crystal  symmetry  functional  result
Mn2WTi3  P4/mmm, No. 123  DFT (r2SCAN)  nearest neighbours (Ti–Mn) 2.67 Å; nearest neighbours (Ti–W) 2.72 Å
Al2NiTeO6  C2/c, No. 15  r2SCAN+U shifted to the HSE06 gap  refractive index at 589 nm (along b) 1.97; refractive index at 589 nm (perpendicular to the bc plane) 2.01; refractive index at 589 nm (along c) 2.07